Computed values

| compound | symmetry | system | method | remark | result |
|---|---|---|---|---|---|
| rhombohedral Al4Co2Ir (0001) surface | R-3m | slab thickness = 19.4 Å | vdW-DF | - | near-Fermi-level density of states (DOS, window half-width ≈ 0.2 eV) 0.635 states/eV per atom |
| trigonal In3As2Sb | P-3m1 | In_As (q = 0) center, vs. pure elements, 24 atoms/cell | PBEsol+D3(BJ) | doubtful: it includes the strain energy of another functional's geometry | E_f 0.46 eV |
| tetragonal Pt5YAs | P4/mmm | P_As center, on 1 of 4 sublattice sites | AM05 | - | near-Fermi-level density of states (DOS, window half-width ≈ 0.4 eV) 0.266 states/eV per atom |
| rhombohedral Ru3Ti2Sb2 | R3m | - | r²SCAN | - | computed minimum vertical band gap 0.985 eV |
| chalcopyrite CGSe | - | Na_Cu center, on 1 of 8 sublattice sites | PET-OMat-S (machine-learned potential) | - | substitutional energy -0.97 eV |
| trigonal Ga3In3S2Se4 | P3m1 | In_Ga (q = 0) center (site 1 of 3), 36-site supercell | HSE06+D3(BJ) | - | computed largest gap near EF 0.910 eV; computed HOMO-LUMO gap 0.910 eV |
| ZrRhAl2 | P4/mmm | - | r²SCAN | - | unit cell dimension a 3.014 Å; c 7.080 Å |
| tetradymite Bi2Te2S | - | I_Te center, on 1 of 14 sublattice sites | MACE-MPA-0+D3(BJ) (machine-learned potential) | - | substitutional energy -0.55 eV |
| trigonal dititanium nitride (10-11) surface | P-31m | slab thickness = 12.9 Å | vdW-DF2 | doubtful: it includes the strain energy of another functional's geometry | E_surf 1.92 J/m^2 |
| monoclinic HfLi2Na2O4 | C2/m | V_Na (q = 0) center, 27-site supercell | GGA-PBEsol | - | computed largest gap near EF 3.591 eV; computed HOMO-LUMO gap 0.000 eV |
| zinc blende mercury(II) telluride | - | Mn_Hg center, on 1 of 16 sublattice sites | LDA | - | M_tot per cell 4.926 μ_B; highest spin magnetic moment among all atomic sites 4.608 μ_B |
| monoclinic Cd4Zn2Mg3Se9 | Cm | - | r²SCAN | - | harmonic mean of the directional hole effective masses 0.339 m_e; ΔE_mix vs. P3m1 MgCd2Se3 and P3m1 MgZn2Se3 -0.235 meV per atom |
| monoclinic YClBr2 | C2/m | 2D sheet, 3 monolayers | rVV10 | - | ionization potential 7.43 eV |
| hexagonal Ga4In3Ge2 (10-10) surface | P-62m | slab thickness = 6.3 Å | r²SCAN | - | work function Φ 4.20 eV |
| tetragonal In3ZnBa | I4mm | - | WC | - | near-Fermi-level density of states (DOS, window half-width ≈ 0.4 eV) 0.369 states/eV per atom |
| monoclinic RuLa2Ca (100) surface | C2/m | slab thickness = 12.6 Å | r²SCAN | - | mean nearest-neighbour (NN) spacing 2.884 Å; distance between the top and bottom atomic planes of the slab 10.48 Å; minimum atomic pair distance r_min 2.628 Å |
| orthorhombic Ti3HfSi4 | Pmc21 | V_Si (q = 0) center (next to 2 Hf, 2 Si and 5 Ti), 32-site supercell | r²SCAN | - | near-Fermi-level density of states (DOS, window half-width ≈ 0.4 eV) 0.500 states/eV per atom |
| monoclinic CoZr2Ge2 | C2/m | - | r2SCAN+rVV10 | - | cell volume per atom 16.6 A^3/atom |
| rhombohedral Zr3ScO | R-3m | Hf_Zr center, on 1 of 21 sublattice sites | PET-MAD-S 1.6 (machine-learned potential) | - | substitutional energy 0.18 eV |
| trigonal W2SSeTe2 | P3m1 | Sb_Te center (site 1 of 2), x_Sb = 25% | LDA | - | computed HOMO-LUMO gap 0.000 eV |
| cubic lithium hexahydridoplatinate(IV) | Fm-3m | - | GGA-PBEsol | - | cell volume per atom 8.0 A^3/atom |
| hexagonal molybdenum mononitride | P63/mmc | Ta_Mo center (site 2 of 2), on 1 of 16 sublattice sites | N12 | doubtful: it includes the strain energy of another functional's geometry | substitutional energy -1.67 eV |
| rhombohedral CrTlF6 | R-3 | - | HSE | - | computed largest gap near EF 3.691 eV; computed HOMO-LUMO gap 3.691 eV; highest spin magnetic moment among all atomic sites 2.857 μ_B |
| rhombohedral GaZnAu4Sc2 (10-10) surface | R-3m | slab thickness = 4.0 Å | GGA-PBEsol | - | near-Fermi-level density of states (DOS, window half-width ≈ 0.2 eV) 0.629 states/eV per atom |
| hexagonal WTaSSe3 | P-6m2 | Bi_Ta center, on 1 of 6 sublattice sites | r²SCAN | - | near-Fermi-level density of states (DOS, window half-width ≈ 0.4 eV) 0.315 states/eV per atom |
| tetragonal AlPt2Mn | P4/mmm | - | r²SCAN | not the ground state | longitudinal wave velocity of the polycrystalline aggregate 4.710 km s⁻¹; transverse wave speed cT in a polycrystalline solid 2.464 km s⁻¹; Debye temperature from elastic constants 335.5 K |
| calcium carbonate-IIIb (010) surface | - | slab thickness = 12.1 Å | HISS | - | electron affinity 1.02 eV |
| tetragonal CoIr2Ru | I4/mmm | - | BLYP | - | total magnetic moment per atom 0.10 μB/atom |
| monoclinic Bi2Sb4STe8 | Cm | - | SCAN+rVV10 | doubtful: the gap is so narrow that the bands may be crossed or inverted | computed E_gap 0.14 eV |
| hexagonal V3Ta3SiGe2 | P-62m | - | GGA-PBEsol | - | near-Fermi-level density of states (DOS, window half-width ≈ 0.4 eV) 0.876 states/eV per atom; spin polarization near the Fermi level -6.27 %; Hill-averaged shear modulus GH 89.89 GPa; Hill-averaged Young's modulus 234.9 GPa; C11 318.5 GPa; C12 144.2 GPa |
| tetragonal Cr2W3 (001) surface | P4/mmm | slab thickness = 7.6 Å | r²SCAN | - | near-Fermi-level density of states (DOS, window half-width ≈ 0.2 eV) 1.087 states/eV per atom |
| orthorhombic Zn5Pd4Sr2 | Fmmm | - | HISS | - | near-Fermi-level density of states (DOS, window half-width ≈ 0.4 eV) 0.286 states/eV per atom |